{"formula": "BaCu2Al", "sg": "R-3m", "case": "+2.25% uniaxial strain along [0001], other dimensions held", "xc": "PET-MAD-S 1.6 (machine-learned potential)", "remark": "doubtful: a control may not isolate what it is meant to, or may not be quite as described", "minimum optical phonon frequency ω_min at the Γ point (imaginary modes negative) [1/cm]": 50.11}
{"formula": "Pd3NiSi2", "sg": "P-4m2", "xc": "r²SCAN+rVV10", "remark": "doubtful", "N(E) within ~0.2 eV of EF [states/eV per atom]": 0.515}
{"formula": "Na2SiSO6", "sg": "R3", "xc": "r²SCAN+D3(BJ)", "CBM effective mass [mₑ]": 0.64}
{"formula": "In4AsPBi2", "sg": "I-4", "case": "under biaxial strain of +1.5% in the (001) plane, other dimensions fixed", "xc": "DFT-PBEsol", "E_strain [meV atom⁻¹]": 4.384, "average in-plane stress (σxx + σyy)/2 (tensile > 0) [GPa]": 1.425}
{"formula": "VTiZr2N4", "sg": "P3m1", "case": "cell parameters taken from Zr2TiNbN4", "xc": "DFT-HSE06", "calculated band-gap energy [eV]": 0.0}
{"formula": "InAlNa2H8", "sg": "Amm2", "xc": "DFT-r2SCAN", "ρ [g/cm3]": 1.927, "average nearest-neighbor distance [Å]": 1.788, "lattice parameter a [Å]": 7.115, "b-axis lattice constant [Å]": 7.184, "c-axis length [Å]": 6.605, "avg. distance from In to its 4 NNs [Å]": 1.763}
{"formula": "NaLiAu2Pb2Te4", "sg": "P2", "case": "-2% uniaxial strain along [100]", "xc": "DFT-r2SCAN", "remark": "without LO-TO splitting", "highest Γ-point phonon frequency [1/cm]": 215}
{"formula": "BeRu3Ti4", "sg": "Im-3m", "xc": "DFT (LDA)", "remark": "doubtful: it includes the strain energy of another functional's geometry", "BeTi–RuTi mixing energy (Pm-3m endmembers as reference) [meV atom⁻¹]": 27.45}
{"formula": "GaRhIrTi", "sg": "I-4m2", "xc": "DFT-r2SCAN", "ρph(300 K) in the ab plane [uOhm cm]": 82.92, "300 K lattice-scattering resistivity along c [uOhm cm]": 7.887, "electron-phonon coupling strength λ": 0.340, "electronic MFP λe (T = 300 K) [nm]": 11.97}
{"formula": "SnInY2", "sg": "Amm2", "xc": "PET-OMAD-S (machine-learned potential)", "cell volume per atom [A^3/atom]": 27}
{"formula": "B1 MgO", "xc": "DFT-r2SCAN", "lattice parameter a [Å]": 4.195, "ρ [g/cm3]": 3.627, "average nearest-neighbor distance [Å]": 2.097, "avg. distance from O to its 6 NNs [Å]": 2.097, "experiment": "a = 4.21 Å (rock-salt, 298 K), density 3.6 g/cm³ (periclase, cubic)"}
{"formula": "Zr2HfSiO8", "sg": "P-42m", "xc": "DFT-r2SCAN", "cell volume per atom [A^3/atom]": 11}
{"formula": "InNaK2F6", "sg": "I4/m", "xc": "DFT-PBEsol", "formation enthalpy [eV/atom]": -2.7}
{"formula": "Pb4CdS3Se2", "sg": "I4mm", "case": "+2.25% biaxial strain in the (110) plane", "xc": "EV93", "calculated minimum vertical band gap [eV]": 1.183}
{"formula": "InAu2", "sg": "Cmcm", "case": "cell parameters taken from Li2In", "xc": "HSE12", "N(E) within ~0.2 eV of EF [states/eV per atom]": 0.189}
{"formula": "HfO2", "sg": "P42/nmc", "xc": "MVS", "calculated minimum vertical band gap [eV]": 5.667, "experiment": "HfO2 (phase not stated): smallest direct gap 5.9 eV"}